compound, space group, system, theory, remark, result
InP, "F-43m, cubic", "Bi substituting for P at the In core of a 30° Shockley partial, Burgers vector 1/6⟨112⟩, line along ⟨110⟩, glide plane (111), core structure: glide set, with its core atoms paired along the line, one defect per 16.7 Å of line", r²SCAN, -, "nearest-neighbour distance of Bi in the bulk, charge state 0 2.80 angstrom; Löwdin partial charge of Bi in the bulk for the 0 charge state -0.04 e; relaxation volume in the bulk, charge state 0 20.3 Å³"
extra Bi atom in porous OSG (SiCOH) with CH3:Si = 2:3, -, "charge 0, mean over cells' lowest sites", r²SCAN, this method missed its lab check; the glass is a bond-switching model, d_NN of Bi 3.41 angstrom